DFT results

Mg (0001) (P63/mmc)/RbLuO2 (10-14) (R-3m) junction by r2SCAN+rVV10 (remark: this method failed a lab check: work of separation) -> W_sep 0.583 J/m²
NbN (10-10) (P-6m2)/Cu3Al (100) (Pmmn) junction by r2SCAN+rVV10 -> W_sep 2.07 J/m², minimum interfacial distance 1.94 Å, Φ(NbN) − Φ(Cu3Al) 0.462 eV
Pd2Si (11-21) (P-62m)/Ru (0001) (P63/mmc) junction by r2SCAN+rVV10 -> W_sep 4.12 J/m², minimum interfacial distance 2.38 Å, Φ(Pd2Si) − Φ(Ru) -0.0481 eV
Ag(111) on TaN-ended TaN(0001) (ε-TaN structure) by r2SCAN+rVV10 -> W_sep 1.51 J/m², W_adh (upper limit 2 × metal surface energy) 1.51 J/m², contact angle θ 77.3 degrees, interface spacing 2.38 Å
BaHBr (001) (P4/nmm)/InP (110) (F-43m) junction by r2SCAN+rVV10 -> W_sep 0.219 J/m², minimum interfacial distance 2.97 Å, dipole-induced potential shift at the interface -0.452 eV
Ta3N5 (001) (Cmcm)/SnO2 (100) (P42/mnm) junction by r2SCAN+rVV10 -> W_sep 1.03 J/m², minimum interfacial distance 2.08 Å, dipole-induced potential shift at the interface -0.931 eV
KCl (100) (Fm-3m)/BaAgP (10-10) (P63/mmc) junction by r2SCAN+rVV10 -> W_sep 0.378 J/m², minimum interfacial distance 2.64 Å, dipole-induced potential shift at the interface -2.04 eV
Cu2ZnSiTe4 (110) (I-42m)/CaZrO3 (001) (Pnma) junction by r2SCAN+rVV10 -> W_sep 0.705 J/m², minimum interfacial distance 1.93 Å, dipole-induced potential shift at the interface 0.989 eV
FeAl3Si2 (001) (Pbcn)/HoAs (100) (Fm-3m) junction, coincidence cell 2 by r2SCAN+rVV10 -> W_sep 1.66 J/m², minimum interfacial distance 2.35 Å, Φ(FeAl3Si2) − Φ(HoAs) 0.659 eV
Cu3Ge (001) (Pmmn)/Pr2O2S (0001) (P-3m1) junction, coincidence cell 3 by r2SCAN+rVV10 (remark: this method failed a lab check: work of separation) -> W_sep 0.995 J/m²
TaO2 (100) (P42/mnm)/CaWO4 (101) (I41/a) junction by r2SCAN+rVV10 (remark: this method failed a lab check: work of separation) -> W_sep 1.13 J/m²
AlInN2 (010) (Pmc21) [wurtzite (10-10)]/BaSnF6 (11-20) (R-3) junction by r2SCAN+rVV10 -> W_sep 0.744 J/m², minimum interfacial distance 2.12 Å, dipole-induced potential shift at the interface 0.184 eV
BaAg5 (10-10) (P6/mmm)/WB (112) (I41/amd) junction by r2SCAN+rVV10 -> W_sep 1.92 J/m², minimum interfacial distance 2.30 Å, Φ(BaAg5) − Φ(WB) -0.700 eV
Zr (0001) (P63/mmc)/Bi2Al4O9 (010) (Pbam) junction, coincidence cell 4 by r2SCAN+rVV10 (remark: this method failed a lab check: work of separation) -> W_sep 3.23 J/m²
SrMg (100) (Pm-3m)/CsF (100) (Fm-3m) junction by r2SCAN+rVV10 (remark: this method failed a lab check: work of separation) -> W_sep 0.697 J/m²
YSi (010) (Cmcm)/Cu (111) (Fm-3m) junction by r2SCAN+rVV10 -> W_sep 2.36 J/m², minimum interfacial distance 2.51 Å, Φ(YSi) − Φ(Cu) -2.52 eV